{"compound": "film of hexagonal BaAgP(10-12) on tetragonal Cu2HgSiTe4(110), fit 2", "method": "r2SCAN+rVV10 with HSE06 band edges", "valence-band edge of BaAgP above that of Cu2HgSiTe4 [eV]": 0.0845, "conduction-band edge of BaAgP above that of Cu2HgSiTe4 [eV]": 0.126}
{"compound": "Fm-3m Cs2TeBr6(111) on Fm-3m PbSe(111)", "method": "r2SCAN+rVV10 with HSE06 band edges", "valence-band edge of Cs2TeBr6 above that of PbSe [eV]": -2.09, "conduction-band edge of Cs2TeBr6 above that of PbSe [eV]": 0.0339}
{"compound": "film of tetragonal BaO2(110) on trigonal SrMg2N2(10-11)", "method": "r2SCAN+rVV10 with HSE06 band edges", "valence-band edge of BaO2 above that of SrMg2N2 [eV]": -1.99, "conduction-band edge of BaO2 above that of SrMg2N2 [eV]": -1.08}
{"compound": "film of rhombohedral RbErS2(0001) on tetragonal PbClF(001)", "method": "r2SCAN+rVV10 with HSE06 band edges", "remark": "4f levels left out", "valence-band edge of RbErS2 above that of PbClF [eV]": 4.17, "conduction-band edge of RbErS2 above that of PbClF [eV]": 3.04}